First-principles data

Compound  Symmetry  Case  Theory  Remark  Result
gallium mononitride  -  N–Ge complex (N_i–Ge_Ga), lowest-energy configuration for each charge state  HSE06  not checked against measurements  relaxation volume of the defect with charge +1, electron chemical potential at the VBM 11.4 Å^3; charge-state +1 relaxation volume, Fermi level pinned to the conduction band edge 17.5 Å^3; biaxial strain coefficient of the formation energy ((001) plane, tensile strain positive) in charge state +1, Fermi energy at the valence-band maximum -229 meV/%; lowest slope of formation energy vs. tensile strain among defect orientations, uniaxial stress along [100], charge +1, Fermi level at the valence band maximum -135 meV/%; strain coefficient of the formation energy (tension positive) for uniaxial loading along [100] with free lateral relaxation, most positive over orientations, charge +1, Fermi level at EV -21 meV/%
gallium monoarsenide  -  Au atom occupying a Ga lattice site, lowest-energy configuration for each charge state  DD-r2SCAN  -  relaxation volume of the defect with charge -1, electron chemical potential at the VBM 4.2 Å^3; charge-state -1 relaxation volume, Fermi level pinned to the conduction band edge -14.0 Å^3; lowest (most negative or least positive) strain derivative of the formation energy among defect orientations, (001) biaxial tension, charge state -1, Fermi level at the valence band maximum -91 meV/%; largest (most positive) strain derivative of the formation energy among defect orientations, (001) biaxial tension, charge state -1, Fermi level at the valence band maximum 12 meV/%; lowest slope of formation energy vs. tensile strain among defect orientations, uniaxial stress along [110], charge -1, Fermi level at the valence band maximum -45 meV/%; strain coefficient of the formation energy (tension positive) for uniaxial loading along [110] with free lateral relaxation, most positive over orientations, charge -1, Fermi level at EV 6 meV/%
cubic carbon  Fd-3m  Si–Be complex (Si_C–Be_C), lowest-energy configuration for each charge state  HSE06  -  relaxation volume of the defect with charge -1, electron chemical potential at the VBM 11.2 Å^3; charge-state -1 relaxation volume, Fermi level pinned to the conduction band edge 10.4 Å^3; biaxial strain coefficient of the formation energy ((001) plane, tensile strain positive) in charge state -1, Fermi energy at the valence-band maximum -580 meV/%; lowest slope of formation energy vs. tensile strain among defect orientations, uniaxial stress along [110], charge -1, Fermi level at the valence band maximum -356 meV/%; strain coefficient of the formation energy (tension positive) for uniaxial loading along [110] with free lateral relaxation, most positive over orientations, charge -1, Fermi level at EV -218 meV/%
aluminium arsenide  -  Zn atom occupying an Al lattice site, lowest-energy configuration for each charge state  r2SCAN  not checked against measurements  relaxation volume of the defect with charge -1, electron chemical potential at the VBM 0.0 Å^3; charge-state -1 relaxation volume, Fermi level pinned to the conduction band edge 3.2 Å^3; biaxial strain coefficient of the formation energy ((001) plane, tensile strain positive) in charge state -1, Fermi energy at the valence-band maximum 0 meV/%; slope of defect formation energy vs. tensile strain, uniaxial stress along [110], charge -1, Fermi level at the valence band edge 0 meV/%
Ni  Fm-3m  Mo on Ni's site next to a vacancy of Ni, in the lowest form on its migration path  RPBE  a rival form or path lies close; this method missed its lab check  relaxation volume 0.5 Å^3
MgO  Fm-3m  Al on Mg's site next to F on O's site, in its lowest form at each charge  r2SCAN  the pair may not be bound; not checked against measurements  relaxation volume of the defect with charge +2, electron chemical potential at the VBM 1.4 Å^3; charge-state +2 relaxation volume, Fermi level pinned to the conduction band edge 21.0 Å^3; lowest (most negative or least positive) strain derivative of the formation energy among defect orientations, (001) biaxial tension, charge state +2, Fermi level at the valence band maximum -30 meV/%; largest (most positive) strain derivative of the formation energy among defect orientations, (001) biaxial tension, charge state +2, Fermi level at the valence band maximum 1 meV/%; lowest slope of formation energy vs. tensile strain among defect orientations, uniaxial stress along [110], charge +2, Fermi level at the valence band maximum -14 meV/%; strain coefficient of the formation energy (tension positive) for uniaxial loading along [110] with free lateral relaxation, most positive over orientations, charge +2, Fermi level at EV 1 meV/%
baddeleyite (zirconium(IV) oxide)  -  Mg–Mg complex (Mg_Zr–Mg_Zr), lowest-energy configuration for each charge state  DD-r2SCAN  not checked against measurements  relaxation volume of the defect with charge -2, electron chemical potential at the VBM 1.0 Å^3; charge-state -2 relaxation volume, Fermi level pinned to the conduction band edge 0.4 Å^3; biaxial strain coefficient of the formation energy ((001) plane, tensile strain positive) in charge state -2, Fermi energy at the valence-band maximum -12 meV/%; slope of defect formation energy vs. tensile strain, uniaxial stress along [100], charge -2, Fermi level at the valence band edge -103 meV/%
alpha-aluminum(III) oxide  R-3c  Hf–Ge complex (Hf_Al–Ge_Al), lowest-energy configuration for each charge state  DD-r2SCAN  not checked against measurements  relaxation volume of the defect with charge -1, electron chemical potential at the VBM 23.0 Å^3; charge-state -1 relaxation volume, Fermi level pinned to the conduction band edge 14.9 Å^3
monoclinic hafnium(IV) oxide  -  Ta–Al complex (Ta_Hf–Al_Hf), lowest-energy configuration for each charge state  DD-r2SCAN  not checked against measurements  relaxation volume in charge state 0 -7.9 Å^3; formation energy sensitivity to equibiaxial tensile strain in the (001) plane for the defect with charge 0, ∂E_form/∂ε 265 meV/%; strain coefficient of the formation energy for uniaxial stress along [100], tension positive, charge state q = 0 55 meV/%
beta-gallium sesquioxide  -  Si–Ca complex (Si_Ga–Ca_Ga), lowest-energy configuration for each charge state  r2SCAN  not checked against measurements  relaxation volume in charge state 0 7.6 Å^3; formation energy sensitivity to equibiaxial tensile strain in the (001) plane for the defect with charge 0, ∂E_form/∂ε -164 meV/%; strain coefficient of the formation energy for uniaxial stress along [100], tension positive, charge state q = 0 -47 meV/%
4H-carborundum  -  Be–B complex (Be_Si–B_Si), lowest-energy configuration for each charge state  r2SCAN  not checked against measurements  relaxation volume in charge state 0 -6.0 Å^3; formation energy sensitivity to equibiaxial tensile strain in the (001) plane for the defect with charge 0, ∂E_form/∂ε 207 meV/%; lowest slope of formation energy vs. tensile strain among defect orientations, uniaxial stress along [100], charge 0 50 meV/%; strain derivative of the defect formation energy for uniaxial stress along [100] (tensile strain positive), charge state 0, maximum over defect orientations 122 meV/%
hexagonal hafnium metal  P6_3/mmc  B hopping between interstitial positions, at the energy maximum along the (001) in-plane migration path, B 6-fold coordinated by Hf  r2SCAN  rough, from a coarse k-mesh  relaxation volume 9.8 Å^3
monoclinic AlCu  C2/m  Cl at a vacancy of Al near Al on Cu's site, replacing one 2a Cu atom, cell with β = 125°  r2SCAN  -  relaxation volume in a 240-site supercell 17.1 Å^3; separation between the defect atom and its nearest Al neighbour 2.27 angstrom
low quartz (silicon(IV) oxide)  -  Zr–N complex (Zr_Si–N_O), lowest-energy configuration for each charge state  HSE06  depends on the cell's size; energies and stresses disagree on it; not checked against measurements  relaxation volume of the defect with charge +1, electron chemical potential at the VBM 7.2 Å^3; charge-state +1 relaxation volume, Fermi level pinned to the conduction band edge 24.1 Å^3
ordered Hf0.5Zr0.5O2  Pc  Y–Sc complex (Y_Hf–Sc_Hf), chemically ordered alloy, most stable configuration at every charge state  DD-r2SCAN  not checked against measurements  relaxation volume in charge state 0 12.3 Å^3; formation energy sensitivity to equibiaxial tensile strain in the (001) plane for the defect with charge 0, ∂E_form/∂ε -171 meV/%; strain coefficient of the formation energy for uniaxial stress along [100], tension positive, charge state q = 0 -3 meV/%
hafnon (hafnium(IV) silicate)  -  Sc atom occupying a Hf lattice site, lowest-energy configuration for each charge state  HSE06  not checked against measurements  relaxation volume of the defect with charge -1, electron chemical potential at the VBM 1.4 Å^3; charge-state -1 relaxation volume, Fermi level pinned to the conduction band edge -2.6 Å^3; biaxial strain coefficient of the formation energy ((001) plane, tensile strain positive) in charge state -1, Fermi energy at the valence-band maximum -13 meV/%; slope of defect formation energy vs. tensile strain, uniaxial stress along [100], charge -1, Fermi level at the valence band edge -6 meV/%
beta-trisilicon tetranitride  P6_3/m  Ti–C complex (Ti_Si–C_Si), lowest-energy configuration for each charge state  DD-r2SCAN  not checked against measurements  relaxation volume of the defect with charge -1, electron chemical potential at the VBM 2.8 Å^3; charge-state -1 relaxation volume, Fermi level pinned to the conduction band edge 0.6 Å^3
germanium  -  S–Al complex (S_Ge–Al_Ge), lowest-energy configuration for each charge state  DD-r2SCAN  -  relaxation volume in charge state 0 5.0 Å^3; formation energy sensitivity to equibiaxial tensile strain in the (001) plane for the defect with charge 0, ∂E_form/∂ε -30 meV/%; lowest slope of formation energy vs. tensile strain among defect orientations, uniaxial stress along [110], charge 0 -37 meV/%; strain derivative of the defect formation energy for uniaxial stress along [110] (tensile strain positive), charge state 0, maximum over defect orientations 7 meV/%
rutile GeO2  P42/mnm  interstitial Br, in the lowest form on its migration path  HSE06  a rival form or path lies close; not checked against measurements  relaxation volume of the defect with charge -1, electron chemical potential at the VBM 24.9 Å^3; charge-state -1 relaxation volume, Fermi level pinned to the conduction band edge 16.5 Å^3
rhombohedral lanthanum aluminium oxide  R-3c  Cr atom occupying an Al lattice site, lowest-energy configuration for each charge state  r2SCAN  rough, as the host's stress is far from linear; not checked against measurements  relaxation volume in charge state 0 4.4 Å^3
orthorhombic molybdenum mononitride  Pnma  V_N–P complex, 6 Mo and 6 N around the phosphorus atom  r2SCAN  rough, from a coarse k-mesh  relaxation volume 9.8 Å^3
BN  F-43m  interstitial Zn, in the lowest form on its migration path  HSE06  not checked against measurements  relaxation volume in charge state 0 20.5 Å^3
Al3Li  Pm-3m  interstitial Cl  r2SCAN  -  relaxation volume in a 216-site supercell 27.6 Å^3; separation between the defect atom and its nearest Li neighbour 2.09 angstrom
cubic yttrium sesquioxide  -  Zr–Ge complex (Zr_Y–Ge_Y), lowest-energy configuration for each charge state  DD-r2SCAN  not checked against measurements  relaxation volume in charge state 0 -3.2 Å^3; lower bound over defect orientations of the formation energy change per unit tensile biaxial strain in the (001) plane, defect charge 0 -34 meV/%; maximum dE_f/dε over defect orientations for biaxial tensile strain in the (001) plane, charge state 0 82 meV/%; lowest slope of formation energy vs. tensile strain among defect orientations, uniaxial stress along [110], charge 0 -25 meV/%; strain derivative of the defect formation energy for uniaxial stress along [110] (tensile strain positive), charge state 0, maximum over defect orientations 70 meV/%
indium monophosphide  -  Si–O complex (Si_In–O_P), lowest-energy configuration for each charge state  HSE06  -  relaxation volume of the defect with charge +2, electron chemical potential at the VBM -11.1 Å^3; charge-state +2 relaxation volume, Fermi level pinned to the conduction band edge 17.3 Å^3; lowest (most negative or least positive) strain derivative of the formation energy among defect orientations, (001) biaxial tension, charge state +2, Fermi level at the valence band maximum 11 meV/%; largest (most positive) strain derivative of the formation energy among defect orientations, (001) biaxial tension, charge state +2, Fermi level at the valence band maximum 111 meV/%; lowest slope of formation energy vs. tensile strain among defect orientations, uniaxial stress along [110], charge +2, Fermi level at the valence band maximum -13 meV/%; strain coefficient of the formation energy (tension positive) for uniaxial loading along [110] with free lateral relaxation, most positive over orientations, charge +2, Fermi level at EV 92 meV/%
aluminium nitride  -  vacancy–S complex (v_N–S_N), lowest-energy configuration for each charge state  r2SCAN  not checked against measurements  relaxation volume of the defect with charge +1, electron chemical potential at the VBM 12.2 Å^3; charge-state +1 relaxation volume, Fermi level pinned to the conduction band edge 18.9 Å^3; biaxial strain coefficient of the formation energy ((001) plane, tensile strain positive) in charge state +1, Fermi energy at the valence-band maximum -123 meV/%; lowest slope of formation energy vs. tensile strain among defect orientations, uniaxial stress along [100], charge +1, Fermi level at the valence band maximum -82 meV/%; strain coefficient of the formation energy (tension positive) for uniaxial loading along [100] with free lateral relaxation, most positive over orientations, charge +1, Fermi level at EV -8 meV/%
rock-salt tantalum(IV) carbide  -  S atom occupying a Ta lattice site  PBEsol  not checked against measurements  relaxation volume -1.0 Å^3; slope of the defect formation energy versus biaxial strain in the (001) plane (tensile positive) 34 meV/%; strain derivative of the defect formation energy under uniaxial tension along [100] 15 meV/%
diamond cubic Si  Fd-3m  As on Si's site next to Te on Si's site, in its lowest form at each charge  HSE06  the pair may not be bound  relaxation volume of the defect with charge +2, electron chemical potential at the VBM 17.3 Å^3; charge-state +2 relaxation volume, Fermi level pinned to the conduction band edge 11.6 Å^3; biaxial strain coefficient of the formation energy ((001) plane, tensile strain positive) in charge state +2, Fermi energy at the valence-band maximum -133 meV/%; lowest slope of formation energy vs. tensile strain among defect orientations, uniaxial stress along [110], charge +2, Fermi level at the valence band maximum -91 meV/%; strain coefficient of the formation energy (tension positive) for uniaxial loading along [110] with free lateral relaxation, most positive over orientations, charge +2, Fermi level at EV -34 meV/%